Formula, Space group, Method, Free-carrier plasma frequency [eV], r.m.s. Fermi speed [×10⁵ m/s], Interconnect figure of merit ρλ [×10⁻¹⁶ Ω m²], Lowest Drude plasma frequency [eV], Largest principal value of ω_p [eV], ρ × λ (best axis) [×10⁻¹⁶ Ω m²]
orthorhombic Al3 P1 Ru4, Pmmm, DFT-r2SCAN, 5.69, 6.00, 10.8, 4.88, 6.16, 9.10
tetragonal P1 Sc1 V1, P4/nmm, DFT-r2SCAN, 3.60, 3.93, 15.3, 2.77, 3.95, 12.6
monoclinic Ca1 Ni1 Y1, C2/m, DFT-r2SCAN, 2.72, 3.15, 22.7, 2.55, 2.87, 21.1
hexagonal Ca1 Ga3 Rh2, P6/mmm, DFT-r2SCAN, 3.72, 3.73, 16.0, 2.32, 5.54, 8.77